Relaxed structures from a DFT study of an adatom of Fe on free-standing monolayer 2H-MoSe2

They can include metastable forms and reference structures, such as a clean host or a free molecule. Learned potentials proposed many of the starting structures, and made any amorphous part.

A slab (FeMo36Se72, charge +2, net moment 4 μB), relaxed in r2SCAN+rVV10:
109
Lattice="19.822 0 0 -9.911 17.1663 0 0 0 19" pbc="T T F"
Se 0.005 1.896 7.193
Se 3.308 1.905 7.173
Se 6.61 1.909 7.159
Se 9.91 1.909 7.159
Se 13.211 1.905 7.173
Se 16.514 1.896 7.193
Se -1.651 4.757 7.172
Se 1.655 4.765 7.165
Se 4.96 4.767 7.161
Se 8.26 4.767 7.16
Se 11.56 4.767 7.161
Se 14.864 4.765 7.165
Se -3.306 7.628 7.162
Se 0.003 7.628 7.162
Se 3.309 7.628 7.165
Se 6.613 7.627 7.176
Se 9.906 7.627 7.176
Se 13.21 7.628 7.166
Se -4.966 10.496 7.171
Se -1.651 10.493 7.162
Se 1.663 10.496 7.171
Se 4.971 10.491 7.194
Se 8.26 10.488 7.205
Se 11.548 10.491 7.194
Se -6.615 13.362 7.191
Se -3.304 13.355 7.162
Se 0.001 13.355 7.163
Se 3.312 13.362 7.191
Se 6.615 13.354 7.248
Se 9.904 13.354 7.248
Se -8.254 16.216 7.196
Se -4.955 16.218 7.173
Se -1.651 16.216 7.16
Se 1.652 16.218 7.173
Se 4.952 16.216 7.197
Se 8.259 16.202 7.249
Mo 3.314 0.006 8.846
Mo 6.612 0.005 8.823
Mo 9.907 0.005 8.823
Mo 13.205 0.006 8.846
Mo 1.662 2.867 8.834
Mo 4.963 2.862 8.824
Mo 8.259 2.861 8.819
Mo 11.556 2.862 8.824
Mo 14.857 2.867 8.835
Mo 18.17 2.856 8.844
Mo 0.003 5.72 8.823
Mo 3.308 5.719 8.822
Mo 6.61 5.715 8.825
Mo 9.909 5.715 8.825
Mo 13.211 5.719 8.822
Mo 16.516 5.72 8.824
Mo -1.651 8.583 8.819
Mo 1.655 8.582 8.823
Mo 4.957 8.57 8.836
Mo 11.563 8.571 8.836
Mo 14.864 8.582 8.823
Mo -3.304 11.448 8.822
Mo 0.001 11.447 8.822
Mo 3.31 11.446 8.842
Mo 13.209 11.446 8.843
Mo -4.944 14.311 8.833
Mo -1.652 14.309 8.82
Mo 1.641 14.311 8.833
Mo 0.033 0.004 8.877
Mo 16.487 0.004 8.877
Mo 8.26 8.571 8.851
Mo 6.614 11.417 8.883
Mo 9.905 11.417 8.883
Mo -8.241 14.329 8.874
Mo 4.938 14.329 8.874
Mo 8.26 14.304 8.909
Se 0.021 1.944 10.506
Se 3.322 1.924 10.493
Se 6.614 1.91 10.482
Se 9.905 1.91 10.482
Se 13.198 1.924 10.494
Se 16.499 1.944 10.507
Se -1.651 4.779 10.487
Se 1.658 4.779 10.486
Se 4.958 4.766 10.483
Se 8.259 4.76 10.483
Se 11.561 4.766 10.483
Se 14.861 4.779 10.486
Se -3.302 7.631 10.479
Se -0.001 7.631 10.479
Se 3.296 7.618 10.486
Se 6.601 7.605 10.496
Se 9.918 7.605 10.496
Se 13.223 7.618 10.486
Se 8.259 10.446 10.533
Se -4.947 10.486 10.486
Se -1.651 10.489 10.478
Se 1.644 10.486 10.486
Se 4.931 10.452 10.509
Se 11.588 10.452 10.51
Se 6.524 13.31 10.549
Se 9.995 13.31 10.549
Se -6.565 13.351 10.503
Se -3.291 13.351 10.485
Se -0.012 13.351 10.484
Se 3.262 13.351 10.503
Se -8.219 16.235 10.529
Se -4.931 16.218 10.492
Se -1.652 16.215 10.481
Se 1.628 16.219 10.492
Se 4.916 16.235 10.529
Se 8.26 16.297 10.539
Fe 8.26 14.318 11.841

A slab (FeMo36Se72, net moment 2 μB), relaxed in r2SCAN+rVV10:
109
Lattice="19.822 0 0 -9.911 17.1663 0 0 0 19" pbc="T T F"
Se 3.297 1.909 7.325
Se 6.608 1.908 7.312
Se 9.918 1.908 7.325
Se -1.653 4.753 7.341
Se 1.65 4.761 7.325
Se 4.955 4.767 7.312
Se 8.26 4.767 7.312
Se 11.565 4.761 7.325
Se 14.868 4.753 7.341
Se -3.303 7.619 7.318
Se 0 7.626 7.312
Se 3.305 7.628 7.312
Se 6.608 7.63 7.312
Se 9.91 7.628 7.312
Se 13.215 7.626 7.312
Se -4.956 10.489 7.308
Se -1.65 10.489 7.308
Se 1.654 10.492 7.312
Se 4.961 10.495 7.325
Se 8.255 10.495 7.325
Se 11.561 10.492 7.312
Se -6.615 13.356 7.318
Se -3.303 13.352 7.308
Se 0.009 13.356 7.318
Se 3.316 13.36 7.34
Se 9.899 13.359 7.341
Se -8.272 16.218 7.341
Se -4.958 16.213 7.312
Se -1.649 16.213 7.312
Se 1.665 16.218 7.341
Se -0.004 1.904 7.358
Se 13.22 1.904 7.358
Se 16.519 1.876 7.428
Se 6.608 13.357 7.358
Se 4.983 16.227 7.429
Se 8.233 16.227 7.428
Mo 0.025 0.017 9.026
Mo 3.314 -0.001 8.98
Mo 6.608 -0.001 8.968
Mo 9.901 -0.001 8.98
Mo 13.19 0.018 9.025
Mo -1.623 2.873 9.026
Mo 1.658 2.864 8.998
Mo 4.958 2.862 8.972
Mo 8.257 2.862 8.972
Mo 11.558 2.864 8.998
Mo 14.838 2.873 9.026
Mo -3.303 5.724 8.991
Mo 0.005 5.731 8.98
Mo 3.307 5.723 8.972
Mo 6.608 5.722 8.968
Mo 9.909 5.723 8.972
Mo 13.21 5.731 8.98
Mo -4.956 8.584 8.968
Mo -1.651 8.584 8.968
Mo 1.652 8.583 8.968
Mo 4.956 8.58 8.972
Mo 8.259 8.58 8.972
Mo 11.564 8.583 8.968
Mo -6.606 11.442 8.968
Mo -3.303 11.444 8.964
Mo -0.001 11.442 8.968
Mo 3.298 11.435 8.98
Mo 6.608 11.438 8.998
Mo 9.917 11.435 8.98
Mo -8.256 14.303 8.991
Mo -4.953 14.304 8.968
Mo -1.653 14.304 8.968
Mo 1.65 14.304 8.991
Mo 4.959 14.274 9.026
Mo 8.256 14.274 9.026
Mo 16.519 0 9.105
Se 3.321 1.908 10.639
Se 6.608 1.906 10.627
Se 9.895 1.908 10.639
Se 1.662 4.782 10.639
Se 4.959 4.77 10.627
Se 8.256 4.77 10.628
Se 11.554 4.782 10.639
Se -3.303 7.642 10.632
Se 0.003 7.641 10.63
Se 3.303 7.629 10.627
Se 6.608 7.625 10.627
Se 9.912 7.629 10.627
Se 13.213 7.641 10.63
Se -4.952 10.492 10.624
Se -1.654 10.492 10.624
Se 1.643 10.482 10.63
Se 4.948 10.475 10.639
Se 8.267 10.475 10.639
Se 11.573 10.482 10.63
Se -6.595 13.344 10.632
Se -3.303 13.348 10.624
Se -0.011 13.344 10.632
Se -4.944 16.208 10.63
Se -1.663 16.208 10.63
Se 0.027 1.922 10.681
Se 13.189 1.922 10.682
Se -1.634 4.806 10.654
Se 14.85 4.806 10.654
Se 3.28 13.317 10.654
Se 6.608 13.321 10.681
Se 9.936 13.317 10.654
Se -8.217 16.208 10.654
Se 1.611 16.208 10.654
Se 16.519 2.078 10.799
Se 4.808 16.127 10.798
Se 8.408 16.126 10.799
Fe 16.519 -0.001 11.692

A slab (FeMo36Se72, net moment 4 μB), relaxed in r2SCAN+rVV10:
109
Lattice="19.822 0 0 -9.911 17.1663 0 0 0 19" pbc="T T F"
Se 0.001 1.903 7.134
Se 3.305 1.908 7.113
Se 6.606 1.907 7.104
Se 9.911 1.907 7.1
Se 13.216 1.907 7.104
Se 16.518 1.908 7.112
Se -1.652 4.764 7.112
Se 1.653 4.764 7.112
Se 4.956 4.767 7.104
Se 8.259 4.768 7.098
Se 11.563 4.768 7.098
Se 14.867 4.767 7.104
Se -3.303 7.629 7.102
Se 0 7.625 7.106
Se 3.304 7.629 7.102
Se 6.608 7.629 7.1
Se 9.911 7.629 7.098
Se 13.215 7.629 7.1
Se -4.955 10.491 7.102
Se -1.652 10.49 7.102
Se 1.652 10.49 7.102
Se 4.956 10.491 7.102
Se 8.261 10.491 7.104
Se 11.562 10.491 7.104
Se 9.912 13.35 7.113
Se -6.611 13.353 7.112
Se -3.307 13.353 7.106
Se 0 13.351 7.102
Se 3.308 13.353 7.106
Se 6.612 13.352 7.112
Se -8.262 16.214 7.134
Se -4.958 16.215 7.112
Se -1.652 16.212 7.102
Se 1.653 16.212 7.102
Se 4.959 16.215 7.112
Se 8.263 16.214 7.133
Mo 0 -0.001 8.785
Mo 3.315 0.013 8.778
Mo 6.612 0.001 8.763
Mo 9.911 0 8.758
Mo 13.21 0 8.762
Mo 16.508 0.012 8.777
Mo 1.669 2.863 8.777
Mo 4.96 2.863 8.766
Mo 8.261 2.862 8.758
Mo 11.561 2.862 8.757
Mo 14.863 2.863 8.765
Mo 18.154 2.864 8.777
Mo -3.306 5.725 8.762
Mo 0 5.721 8.769
Mo 3.307 5.725 8.763
Mo 6.61 5.723 8.758
Mo 9.911 5.722 8.755
Mo 13.213 5.722 8.757
Mo -4.955 8.582 8.758
Mo -1.652 8.583 8.76
Mo 1.653 8.583 8.76
Mo 4.956 8.582 8.758
Mo 8.26 8.581 8.757
Mo 11.563 8.581 8.757
Mo -6.605 11.439 8.763
Mo -3.303 11.443 8.76
Mo 0 11.444 8.759
Mo 3.304 11.443 8.76
Mo 6.606 11.439 8.763
Mo 9.911 11.439 8.766
Mo -4.956 14.305 8.769
Mo -1.651 14.305 8.76
Mo 1.652 14.305 8.76
Mo 4.956 14.305 8.769
Mo 8.265 14.289 8.777
Mo 11.558 14.289 8.778
Se 3.32 1.916 10.44
Se 6.615 1.91 10.419
Se 9.911 1.908 10.415
Se 13.207 1.91 10.419
Se 16.503 1.916 10.439
Se -1.659 4.782 10.427
Se 1.66 4.782 10.427
Se 4.962 4.773 10.419
Se 8.262 4.769 10.414
Se 11.561 4.769 10.414
Se 14.861 4.773 10.419
Se -3.305 7.633 10.418
Se 0 7.633 10.42
Se 3.306 7.633 10.418
Se 6.609 7.628 10.415
Se 9.911 7.627 10.414
Se 13.214 7.628 10.415
Se -4.953 10.486 10.418
Se -1.651 10.49 10.417
Se 1.651 10.49 10.417
Se 4.954 10.487 10.418
Se 8.258 10.482 10.419
Se 11.565 10.482 10.419
Se -6.599 13.338 10.427
Se -3.3 13.349 10.42
Se 3.3 13.349 10.42
Se 6.6 13.338 10.427
Se 9.911 13.333 10.44
Se 0 13.35 10.417
Se -4.939 16.212 10.427
Se -1.647 16.212 10.418
Se 1.648 16.212 10.418
Se 4.94 16.212 10.427
Se 0 1.943 10.46
Se -8.228 16.195 10.46
Se 8.228 16.194 10.46
Fe 0 0 11.902

A slab (FeMo36Se72, net moment 4 μB), relaxed in r2SCAN+rVV10:
109
Lattice="19.822 0 0 -9.911 17.1663 0 0 0 19" pbc="T T F"
Se -0.01 1.901 7.234
Se 3.294 1.908 7.195
Se 6.604 1.906 7.177
Se 9.913 1.905 7.185
Se 13.214 1.903 7.21
Se -1.651 4.743 7.215
Se 1.648 4.758 7.195
Se 4.95 4.765 7.176
Se 8.256 4.765 7.17
Se 11.561 4.762 7.179
Se 14.868 4.754 7.199
Se -3.3 7.619 7.182
Se 0 7.624 7.181
Se 3.301 7.626 7.177
Se 6.603 7.627 7.17
Se 9.908 7.627 7.166
Se 13.216 7.628 7.167
Se -4.953 10.491 7.17
Se -1.647 10.491 7.176
Se 1.655 10.494 7.18
Se 4.955 10.492 7.185
Se 8.254 10.491 7.178
Se 11.563 10.492 7.167
Se -6.614 13.359 7.182
Se -3.301 13.355 7.176
Se 0.014 13.359 7.189
Se 3.321 13.366 7.212
Se 6.604 13.352 7.21
Se 9.9 13.36 7.199
Se -8.28 16.224 7.216
Se -4.96 16.215 7.181
Se -1.647 16.213 7.181
Se 1.674 16.22 7.212
Se 16.52 1.867 7.297
Se 5.001 16.238 7.299
Se 8.225 16.234 7.296
Mo 6.608 0 8.835
Mo 9.905 0.001 8.847
Mo 4.957 2.862 8.839
Mo 8.254 2.862 8.833
Mo 3.305 5.722 8.839
Mo 6.606 5.72 8.828
Mo 9.906 5.723 8.827
Mo 13.206 5.731 8.834
Mo -4.956 8.584 8.828
Mo -1.651 8.584 8.835
Mo 1.653 8.583 8.835
Mo 4.955 8.577 8.833
Mo 8.258 8.577 8.826
Mo 11.562 8.582 8.822
Mo -6.606 11.442 8.828
Mo -3.302 11.444 8.83
Mo 0.001 11.444 8.838
Mo 3.302 11.437 8.846
Mo 9.915 11.431 8.834
Mo -4.954 14.304 8.836
Mo -1.651 14.305 8.838
Mo 0.015 0.018 8.906
Mo 3.312 0 8.851
Mo 13.203 0.032 8.891
Mo -1.628 2.865 8.905
Mo 1.656 2.863 8.869
Mo 11.554 2.865 8.852
Mo 14.824 2.869 8.878
Mo -3.305 5.724 8.856
Mo 0.005 5.728 8.851
Mo 6.607 11.433 8.851
Mo -8.258 14.302 8.856
Mo 1.656 14.307 8.863
Mo 4.978 14.278 8.89
Mo 8.245 14.264 8.877
Mo 16.527 0.004 9.011
Se 3.322 1.909 10.51
Se 6.609 1.907 10.493
Se 9.895 1.913 10.5
Se 13.177 1.933 10.549
Se -1.64 4.808 10.525
Se 1.663 4.782 10.51
Se 4.961 4.771 10.492
Se 8.256 4.771 10.486
Se 11.55 4.784 10.494
Se 14.843 4.805 10.51
Se -3.307 7.643 10.496
Se 0.002 7.642 10.498
Se 3.305 7.63 10.493
Se 6.609 7.624 10.486
Se 9.911 7.629 10.482
Se 13.209 7.639 10.486
Se -4.955 10.49 10.485
Se -1.654 10.492 10.491
Se 1.647 10.485 10.497
Se 4.953 10.473 10.5
Se 8.266 10.471 10.493
Se 11.569 10.48 10.486
Se -6.597 13.341 10.497
Se -3.303 13.348 10.491
Se -0.008 13.346 10.502
Se 3.292 13.325 10.521
Se 6.611 13.306 10.548
Se 9.931 13.312 10.51
Se -8.219 16.202 10.525
Se -4.944 16.207 10.498
Se -1.659 16.211 10.497
Se 1.624 16.214 10.521
Se 0.03 1.924 10.564
Se 16.491 2.06 10.634
Se 8.377 16.112 10.634
Se 4.864 16.159 10.64
Fe 16.536 0.01 11.834

A slab (FeMo36Se72, net moment 2 μB), relaxed in r2SCAN+rVV10:
109
Lattice="19.822 0 0 -9.911 17.1663 0 0 0 19" pbc="T T F"
Se 3.296 1.898 7.449
Se 6.605 1.899 7.408
Se 9.915 1.898 7.409
Se 13.224 1.897 7.449
Se 1.64 4.765 7.449
Se 4.949 4.764 7.404
Se 8.26 4.764 7.39
Se 11.57 4.764 7.404
Se 14.879 4.765 7.449
Se -3.296 7.612 7.44
Se -0.007 7.612 7.44
Se 3.295 7.63 7.408
Se 6.604 7.631 7.39
Se 9.915 7.631 7.39
Se 13.224 7.631 7.408
Se -4.952 10.492 7.419
Se -1.651 10.485 7.426
Se 1.649 10.492 7.419
Se 4.95 10.497 7.409
Se 8.259 10.498 7.403
Se 11.568 10.497 7.408
Se -6.618 13.366 7.439
Se -3.308 13.354 7.425
Se 0.006 13.354 7.426
Se 3.316 13.367 7.44
Se 6.604 13.364 7.449
Se -4.974 16.215 7.44
Se -1.651 16.209 7.419
Se 1.672 16.215 7.44
Se -1.651 4.717 7.521
Se 9.915 13.364 7.45
Se -8.302 16.238 7.52
Se 5.001 16.238 7.523
Se -0.021 1.894 7.577
Se 16.541 1.895 7.577
Se 8.26 16.237 7.575
Mo 6.611 5.723 9.047
Mo 9.909 5.723 9.047
Mo 8.259 8.58 9.047
Mo 3.315 0.003 9.126
Mo 6.61 -0.001 9.078
Mo 13.204 0.003 9.127
Mo 1.696 2.885 9.126
Mo 4.97 2.864 9.074
Mo 8.26 2.861 9.055
Mo 11.55 2.865 9.075
Mo 14.824 2.884 9.126
Mo 0.008 5.73 9.126
Mo 3.315 5.731 9.075
Mo 13.204 5.732 9.074
Mo 16.512 5.73 9.126
Mo -4.956 8.585 9.078
Mo -1.652 8.585 9.093
Mo 1.652 8.585 9.078
Mo 4.956 8.582 9.055
Mo 11.563 8.583 9.055
Mo -6.605 11.443 9.078
Mo -3.303 11.444 9.08
Mo 0 11.444 9.08
Mo 3.302 11.443 9.078
Mo 6.605 11.43 9.074
Mo 9.914 11.429 9.074
Mo -8.254 14.295 9.126
Mo -4.953 14.304 9.092
Mo -1.652 14.305 9.08
Mo 1.651 14.304 9.093
Mo 4.952 14.294 9.127
Mo 8.259 14.257 9.127
Mo -0.001 17.164 9.078
Mo 16.527 0.004 9.239
Mo 19.817 0.001 9.238
Mo 18.17 2.855 9.239
Se 6.624 1.913 10.726
Se 9.895 1.913 10.725
Se 4.978 4.78 10.721
Se 8.26 4.773 10.705
Se 11.542 4.78 10.721
Se 3.317 7.64 10.726
Se 6.612 7.626 10.705
Se 9.906 7.626 10.705
Se 13.201 7.641 10.726
Se -4.956 10.49 10.735
Se -1.652 10.497 10.741
Se 1.653 10.49 10.735
Se 4.953 10.473 10.725
Se 8.259 10.465 10.721
Se 11.566 10.473 10.726
Se -3.297 13.348 10.741
Se -0.005 13.348 10.741
Se -1.652 16.213 10.735
Se 3.365 1.922 10.767
Se 13.155 1.922 10.767
Se -1.651 4.818 10.814
Se 1.695 4.813 10.767
Se 14.824 4.814 10.766
Se -3.311 7.653 10.757
Se 0.008 7.654 10.757
Se -6.589 13.332 10.757
Se 3.287 13.332 10.758
Se 6.59 13.291 10.767
Se 9.93 13.292 10.766
Se -8.216 16.188 10.813
Se -4.93 16.207 10.757
Se 1.628 16.207 10.757
Se 4.915 16.188 10.813
Se 0.18 2.01 10.955
Se 16.341 2.012 10.957
Se 8.261 16.004 10.958
Fe 18.171 0.953 11.61

A slab (FeMo36Se72, net moment 6 μB), relaxed in r2SCAN+rVV10:
109
Lattice="19.822 0 0 -9.911 17.1663 0 0 0 19" pbc="T T F"
Se 0.005 1.91 7.092
Se 3.306 1.908 7.074
Se 6.608 1.909 7.065
Se 9.911 1.908 7.074
Se 13.212 1.909 7.092
Se 16.519 1.893 7.141
Se -1.648 4.759 7.091
Se 1.654 4.769 7.075
Se 4.957 4.769 7.064
Se 8.26 4.769 7.064
Se 11.563 4.768 7.075
Se 14.865 4.759 7.09
Se -3.303 7.622 7.076
Se 0.001 7.628 7.069
Se 3.307 7.628 7.067
Se 6.608 7.629 7.065
Se 9.91 7.628 7.067
Se 13.216 7.628 7.069
Se -4.956 10.489 7.068
Se -1.65 10.489 7.068
Se 1.654 10.49 7.07
Se 4.957 10.489 7.078
Se 8.259 10.489 7.078
Se 11.563 10.49 7.07
Se 6.608 13.348 7.099
Se -6.612 13.354 7.076
Se -3.303 13.351 7.067
Se 0.007 13.353 7.076
Se 3.316 13.351 7.092
Se 9.901 13.351 7.092
Se -8.264 16.22 7.089
Se -4.955 16.212 7.067
Se -1.65 16.212 7.067
Se 1.659 16.219 7.089
Se 4.966 16.216 7.142
Se 8.251 16.216 7.142
Mo 3.316 0.001 8.731
Mo 6.608 0 8.722
Mo 9.901 0.001 8.731
Mo 1.664 2.866 8.739
Mo 4.96 2.864 8.723
Mo 8.257 2.864 8.723
Mo 11.553 2.866 8.739
Mo -3.303 5.72 8.741
Mo 0.007 5.729 8.733
Mo 3.31 5.722 8.724
Mo 6.609 5.721 8.721
Mo 9.907 5.722 8.724
Mo 13.21 5.729 8.733
Mo -4.957 8.583 8.726
Mo -1.648 8.583 8.726
Mo 1.653 8.581 8.724
Mo 4.958 8.577 8.726
Mo 8.258 8.577 8.726
Mo 11.563 8.582 8.724
Mo -6.606 11.441 8.726
Mo -3.303 11.443 8.723
Mo 0.001 11.441 8.726
Mo 3.301 11.433 8.735
Mo 6.608 11.431 8.743
Mo 9.916 11.434 8.735
Mo -8.26 14.305 8.74
Mo -4.952 14.306 8.724
Mo -1.653 14.306 8.724
Mo 1.655 14.305 8.74
Mo 0.022 0.025 8.761
Mo 13.194 0.024 8.761
Mo 16.52 -0.002 8.81
Mo -1.62 2.865 8.763
Mo 14.836 2.866 8.763
Mo 4.964 14.275 8.768
Mo 8.253 14.274 8.768
Se 0.034 1.926 10.422
Se 3.322 1.91 10.386
Se 6.609 1.909 10.378
Se 9.895 1.91 10.386
Se 13.183 1.926 10.421
Se 16.519 1.973 10.43
Se -1.636 4.793 10.399
Se 1.665 4.78 10.387
Se 4.961 4.769 10.38
Se 8.256 4.769 10.38
Se 11.552 4.78 10.387
Se 14.853 4.794 10.399
Se -3.303 7.637 10.385
Se 0.004 7.637 10.385
Se 3.307 7.627 10.38
Se 6.608 7.623 10.381
Se 9.91 7.627 10.38
Se 13.213 7.637 10.384
Se -4.953 10.49 10.38
Se -1.652 10.491 10.38
Se 1.646 10.482 10.385
Se 4.951 10.472 10.39
Se 8.266 10.472 10.39
Se 11.571 10.482 10.385
Se -6.598 13.347 10.384
Se -3.303 13.35 10.379
Se -0.007 13.347 10.384
Se 3.287 13.323 10.402
Se 6.608 13.313 10.425
Se 9.93 13.323 10.402
Se -8.227 16.213 10.397
Se -4.945 16.21 10.383
Se -1.66 16.21 10.383
Se 1.621 16.212 10.397
Se 4.888 16.177 10.436
Se 8.328 16.177 10.434
Fe 16.523 0.011 11.936

A slab (FeMo36Se72, charge +1, net moment 3 μB), relaxed in r2SCAN+rVV10:
109
Lattice="19.822 0 0 -9.911 17.1663 0 0 0 19" pbc="T T F"
Se 0.001 1.912 7.199
Se 3.308 1.91 7.177
Se 6.608 1.91 7.166
Se 9.911 1.91 7.158
Se 13.215 1.91 7.166
Se 16.515 1.909 7.176
Se -1.655 4.767 7.173
Se 1.656 4.767 7.173
Se 4.959 4.767 7.166
Se 8.261 4.769 7.158
Se 11.562 4.769 7.158
Se 14.865 4.767 7.166
Se -3.305 7.628 7.16
Se 0.001 7.624 7.164
Se 3.306 7.629 7.16
Se 6.61 7.628 7.159
Se 9.912 7.628 7.158
Se 13.213 7.628 7.159
Se -4.956 10.489 7.159
Se -1.652 10.49 7.158
Se 1.653 10.49 7.158
Se 4.958 10.489 7.16
Se 8.262 10.489 7.166
Se 11.561 10.489 7.166
Se -6.61 13.349 7.172
Se 6.611 13.349 7.173
Se 9.912 13.347 7.177
Se -3.307 13.354 7.163
Se 0.001 13.352 7.158
Se 3.309 13.354 7.164
Se -8.254 16.21 7.199
Se -4.954 16.217 7.172
Se -1.651 16.214 7.159
Se 1.652 16.214 7.159
Se 4.955 16.216 7.173
Se 8.255 16.21 7.199
Mo 0.001 0 8.836
Mo 3.322 0.012 8.845
Mo 6.615 0.002 8.823
Mo 9.912 0.002 8.817
Mo 13.208 0.002 8.824
Mo 16.501 0.012 8.845
Mo 1.672 2.87 8.845
Mo 4.961 2.864 8.832
Mo 8.262 2.864 8.819
Mo 11.561 2.864 8.819
Mo 14.862 2.864 8.832
Mo 18.151 2.87 8.845
Mo 0.001 5.72 8.828
Mo 3.31 5.727 8.824
Mo 6.612 5.723 8.819
Mo 9.912 5.722 8.817
Mo 13.211 5.723 8.819
Mo 16.513 5.727 8.824
Mo -1.653 8.583 8.818
Mo 1.654 8.583 8.818
Mo 4.958 8.582 8.817
Mo 8.261 8.579 8.819
Mo 11.562 8.579 8.819
Mo 14.865 8.582 8.817
Mo -3.304 11.443 8.817
Mo 0.001 11.444 8.815
Mo 3.305 11.443 8.818
Mo 6.607 11.436 8.824
Mo 9.912 11.438 8.832
Mo 13.217 11.436 8.823
Mo -4.956 14.306 8.828
Mo -1.651 14.306 8.817
Mo 1.652 14.306 8.818
Mo 4.957 14.306 8.828
Mo 8.262 14.283 8.845
Mo 11.561 14.283 8.845
Se 3.323 1.918 10.5
Se 6.621 1.91 10.482
Se 9.911 1.909 10.476
Se 13.202 1.91 10.482
Se 16.5 1.918 10.5
Se 0 1.958 10.499
Se -1.663 4.791 10.489
Se 1.664 4.791 10.489
Se 4.965 4.778 10.482
Se 8.263 4.77 10.477
Se 11.56 4.77 10.477
Se 14.858 4.777 10.482
Se -3.306 7.636 10.478
Se 0.001 7.635 10.478
Se 3.307 7.636 10.478
Se 6.609 7.628 10.476
Se 9.912 7.625 10.477
Se 13.214 7.628 10.476
Se -4.95 10.484 10.478
Se -1.65 10.491 10.474
Se 1.651 10.491 10.474
Se 4.952 10.484 10.478
Se 8.256 10.478 10.482
Se 11.567 10.478 10.482
Se -6.593 13.329 10.489
Se -3.298 13.348 10.478
Se 3.299 13.348 10.478
Se 6.594 13.33 10.489
Se 9.912 13.329 10.5
Se 0.001 13.35 10.474
Se -8.214 16.187 10.499
Se -4.929 16.211 10.489
Se -1.644 16.212 10.478
Se 1.645 16.212 10.478
Se 4.93 16.211 10.489
Se 8.215 16.187 10.499
Fe 0 -0.001 11.842

A slab (FeMo36Se72, charge +1, net moment 3 μB), relaxed in r2SCAN+rVV10:
109
Lattice="19.822 0 0 -9.911 17.1663 0 0 0 19" pbc="T T F"
Se 3.299 1.914 7.243
Se 6.608 1.913 7.227
Se 9.918 1.913 7.245
Se 4.957 4.774 7.232
Se 8.261 4.774 7.233
Se 0.001 7.623 7.242
Se 3.308 7.633 7.24
Se 6.608 7.636 7.241
Se 9.908 7.632 7.241
Se 13.215 7.623 7.243
Se -4.958 10.485 7.236
Se -1.648 10.485 7.235
Se 1.659 10.492 7.243
Se 11.556 10.492 7.244
Se -3.303 13.35 7.229
Se -6.62 13.354 7.244
Se 0.014 13.355 7.244
Se -4.957 16.214 7.228
Se -1.649 16.213 7.228
Se -0.004 1.908 7.284
Se 13.22 1.909 7.286
Se -1.653 4.745 7.278
Se 14.869 4.745 7.28
Se 1.651 4.766 7.25
Se 11.565 4.766 7.253
Se -3.303 7.611 7.252
Se 4.965 10.5 7.265
Se 8.251 10.499 7.264
Se 3.328 13.361 7.285
Se 6.608 13.365 7.314
Se 9.888 13.361 7.286
Se -8.271 16.219 7.266
Se 1.665 16.22 7.267
Se 16.518 1.859 7.379
Se 4.987 16.227 7.382
Se 8.228 16.228 7.379
Mo 3.318 0.005 8.899
Mo 6.608 0.002 8.883
Mo 9.897 0.003 8.9
Mo 1.662 2.867 8.922
Mo 4.961 2.867 8.89
Mo 8.255 2.866 8.891
Mo 11.555 2.867 8.924
Mo 0.008 5.726 8.912
Mo 3.31 5.725 8.897
Mo 6.608 5.724 8.892
Mo 9.907 5.724 8.899
Mo 13.209 5.727 8.914
Mo 16.519 5.715 8.929
Mo -1.65 8.58 8.899
Mo 1.653 8.581 8.898
Mo 4.958 8.581 8.905
Mo 8.258 8.581 8.906
Mo 11.563 8.582 8.899
Mo 14.866 8.581 8.9
Mo -6.607 11.442 8.897
Mo -3.303 11.443 8.889
Mo 0.001 11.442 8.897
Mo 3.3 11.434 8.92
Mo 6.609 11.44 8.945
Mo 9.915 11.434 8.92
Mo -8.256 14.306 8.923
Mo -4.953 14.306 8.888
Mo -1.653 14.306 8.889
Mo 1.652 14.306 8.923
Mo 0.035 0.026 8.957
Mo 13.18 0.026 8.959
Mo -1.62 2.862 8.968
Mo 14.836 2.862 8.971
Mo 4.957 14.28 8.988
Mo 8.258 14.283 8.989
Mo 6.608 17.157 9.08
Se 6.608 1.908 10.545
Se -3.303 13.35 10.545
Se -4.939 16.212 10.548
Se -1.668 16.211 10.548
Se 0.044 1.929 10.615
Se 3.33 1.912 10.56
Se 9.886 1.911 10.561
Se 13.172 1.928 10.618
Se -1.63 4.803 10.592
Se 1.669 4.784 10.568
Se 4.962 4.77 10.551
Se 8.254 4.769 10.552
Se 11.547 4.784 10.57
Se 14.847 4.804 10.593
Se -3.303 7.64 10.565
Se 0.004 7.639 10.561
Se 3.304 7.627 10.558
Se 6.608 7.621 10.56
Se 9.912 7.627 10.559
Se 13.212 7.64 10.562
Se -4.951 10.492 10.552
Se -1.655 10.491 10.551
Se 1.639 10.478 10.563
Se 4.947 10.469 10.581
Se 8.269 10.469 10.582
Se 11.577 10.479 10.564
Se -6.59 13.346 10.559
Se -0.016 13.346 10.559
Se 3.267 13.31 10.599
Se 6.608 13.315 10.637
Se 9.949 13.312 10.598
Se -8.2 16.213 10.581
Se 1.593 16.212 10.582
Se 16.522 2.04 10.695
Se 4.773 16.144 10.706
Se 8.437 16.15 10.705
Fe 6.606 17.137 11.773
